Computed values

1. Fe₇Mn (I4/mmm): r2SCAN ħω_p (intraband, unscreened) 5.21 eV, lowest-energy plasmon 7.00 eV, solar absorptance of an opaque sample 39 %, visible light transmission (VLT) through a 10 nm film 29 %, spectral width of the indefinite-permittivity range 0.00 eV, mean imaginary part of the interband dielectric function from 800 to 2500 nm 25